Computed values

Formula & Case & Method & Remark & Result \\
\hline
hydrogenated amorphous silicon carbonitride (a-SiCN:H, 21 at.% H, Si46N32C26H28 cell) & one CH4 molecule, at rest in the deepest energy well of a single cell, centered 1.74 Å from the closest atom of the undisturbed matrix, with a closest H–H contact of 2.13 Å & r²SCAN+rVV10 & the glass is a bond-switching model; bonds of the glass change; for the intact gas, which may also react with the glass; counted from a lower form of the glass & harmonic vibrational frequency of the guest's 7th highest mode with the glass atoms frozen 1320 cm^-1; harmonic vibrational frequency of the guest's 8th highest mode with the glass atoms frozen 1300 cm^-1; harmonic vibrational frequency of the guest's 9th highest mode with the glass atoms frozen 1290 cm^-1; harmonic vibrational frequency of the guest's 10th highest mode with the glass atoms frozen 260 cm^-1; harmonic vibrational frequency of the guest's 11th highest mode with the glass atoms frozen 230 cm^-1; harmonic vibrational frequency of the guest's 12th highest mode with the glass atoms frozen 170 cm^-1 \\
low-density amorphous SiO2 & one HF molecule, static, min.-energy site, 1 cell, d(center–nearest atom) = 2.54 Å in pristine glass, min. contact d(H···O) = 1.64 Å & r²SCAN+rVV10 & the glass is a bond-switching model & highest harmonic frequency of the guest (host atoms fixed) 3490 cm^-1; 2nd highest harmonic eigenfrequency of the guest with the glass immobilised 780 cm^-1; ω_harm of the guest (3rd highest mode, fixed host) 660 cm^-1; harmonic vibrational frequency of the guest's 4th highest mode with the glass atoms frozen 200 cm^-1; harmonic vibrational frequency of the guest's 5th highest mode with the glass atoms frozen 100 cm^-1; harmonic vibrational frequency of the guest's 6th highest mode with the glass atoms frozen 90 cm^-1 \\
Si27C18O45H54 model of organosilicate glass (SiCOH) with a methyl-to-silicon ratio of 2:3 & one NH3 molecule, at rest in the deepest energy well of a single cell, centered 2.44 Å from the closest atom of the undisturbed matrix, with a closest H–H contact of 2.39 Å & r²SCAN+rVV10 & the glass is a bond-switching model & harmonic vibrational frequency of the guest's 7th highest mode with the glass atoms frozen 320 cm^-1; harmonic vibrational frequency of the guest's 8th highest mode with the glass atoms frozen 230 cm^-1; harmonic vibrational frequency of the guest's 9th highest mode with the glass atoms frozen 160 cm^-1; harmonic vibrational frequency of the guest's 10th highest mode with the glass atoms frozen 130 cm^-1; harmonic vibrational frequency of the guest's 11th highest mode with the glass atoms frozen 100 cm^-1; harmonic vibrational frequency of the guest's 12th highest mode with the glass atoms frozen 70 cm^-1 \\
a-SiC:H (42 at.% H, Si40C44H60) & one Ar atom, at the transition state in the bottleneck of one simulation cell, centered 0.98 Å from the nearest atom of the unperturbed glass, shortest contact Ar···H 2.23 Å & r²SCAN+rVV10 & the glass is a bond-switching model; the top is approximate, as no saddle converged & highest harmonic frequency of the guest (host atoms fixed) 260 cm^-1; 2nd highest harmonic eigenfrequency of the guest with the glass immobilised 220 cm^-1 \\
hydrogenated amorphous silicon carbonitride (SiCN:H) with 39% H (modelled as Si36N22C28H54) & one H2 molecule, at one cell's bottleneck, centred 2.11 Å from the nearest atom of the undisturbed glass, closest contact H to H 1.90 Å, at the transition state & r²SCAN+rVV10 & the glass is a bond-switching model; what the saddle joins is unconfirmed; the top is approximate, as no saddle converged & highest harmonic frequency of the guest (host atoms fixed) 4370 cm^-1; 2nd highest harmonic eigenfrequency of the guest with the glass immobilised 490 cm^-1; ω_harm of the guest (3rd highest mode, fixed host) 290 cm^-1; harmonic vibrational frequency of the guest's 4th highest mode with the glass atoms frozen 260 cm^-1 \\
Si40O40N18C10H14 model of amorphous SiOCN with 11 at.% hydrogen & one NH3 molecule, static, min.-energy site, 1 cell, d(center–nearest atom) = 2.25 Å in pristine glass, min. contact d(H···O) = 2.10 Å & r²SCAN+rVV10 & the glass is a bond-switching model & harmonic vibrational frequency of the guest's 7th highest mode with the glass atoms frozen 410 cm^-1; harmonic vibrational frequency of the guest's 8th highest mode with the glass atoms frozen 330 cm^-1; harmonic vibrational frequency of the guest's 9th highest mode with the glass atoms frozen 160 cm^-1; harmonic vibrational frequency of the guest's 10th highest mode with the glass atoms frozen 120 cm^-1; harmonic vibrational frequency of the guest's 11th highest mode with the glass atoms frozen 100 cm^-1 \\
P2O5-SiO2 glass with an atomic ratio Si:P of 8:1 (model composition Si32P4O74) & one Ne atom, at the saddle point of the bottleneck found in one amorphous cell, encircled by 9 Si, 1 P and 10 O atoms, centered 2.15 Å from the closest unperturbed network atom, Ne and O making the closest contact at 2.46 Å & r²SCAN+rVV10 & the glass is a bond-switching model & highest harmonic frequency of the guest (host atoms fixed) 260 cm^-1; 2nd highest harmonic eigenfrequency of the guest with the glass immobilised 120 cm^-1 \\
a-Si2N2O & one H2O molecule, static, min.-energy site, 1 cell, d(center–nearest atom) = 2.05 Å in pristine glass, min. contact d(O···Si) = 1.91 Å & r²SCAN+rVV10 & a learned potential made the glass; for the intact gas, which may also react with the glass & harmonic vibrational frequency of the guest's 7th highest mode with the glass atoms frozen 370 cm^-1; harmonic vibrational frequency of the guest's 8th highest mode with the glass atoms frozen 300 cm^-1; harmonic vibrational frequency of the guest's 9th highest mode with the glass atoms frozen 150 cm^-1 \\
a-Si3N4 & one N2 molecule, static, min.-energy site, 1 cell, d(center–nearest atom) = 2.43 Å in pristine glass, min. contact d(N···Si) = 2.16 Å & r²SCAN+rVV10 & a learned potential made the glass; for the intact gas, which may also react with the glass & highest harmonic frequency of the guest (host atoms fixed) 2410 cm^-1; 2nd highest harmonic eigenfrequency of the guest with the glass immobilised 370 cm^-1; ω_harm of the guest (3rd highest mode, fixed host) 290 cm^-1; harmonic vibrational frequency of the guest's 4th highest mode with the glass atoms frozen 270 cm^-1; harmonic vibrational frequency of the guest's 5th highest mode with the glass atoms frozen 240 cm^-1; harmonic vibrational frequency of the guest's 6th highest mode with the glass atoms frozen 200 cm^-1 \\
a-C:H with 36 at.% H (modeled as C96H54) & one CH4 molecule, at rest in the deepest energy well of a single cell, centered 2.32 Å from the closest atom of the undisturbed matrix, with a closest H–H contact of 1.84 Å & r²SCAN+rVV10 & the glass is a bond-switching model & harmonic vibrational frequency of the guest's 7th highest mode with the glass atoms frozen 1340 cm^-1; harmonic vibrational frequency of the guest's 8th highest mode with the glass atoms frozen 1320 cm^-1; harmonic vibrational frequency of the guest's 9th highest mode with the glass atoms frozen 1320 cm^-1; harmonic vibrational frequency of the guest's 10th highest mode with the glass atoms frozen 430 cm^-1; harmonic vibrational frequency of the guest's 11th highest mode with the glass atoms frozen 380 cm^-1; harmonic vibrational frequency of the guest's 12th highest mode with the glass atoms frozen 310 cm^-1 \\
a-Si4O5N2 & one H2O molecule, at one cell's bottleneck, in a ring of 6 Si, 3 N and 3 O atoms, centred 1.77 Å from the nearest atom of the undisturbed glass, closest contact H to N 1.87 Å, at the transition state & r²SCAN+rVV10 & a learned potential made the glass; for the intact gas, which may also react with the glass & harmonic vibrational frequency of the guest's 7th highest mode with the glass atoms frozen 330 cm^-1; harmonic vibrational frequency of the guest's 8th highest mode with the glass atoms frozen 220 cm^-1 \\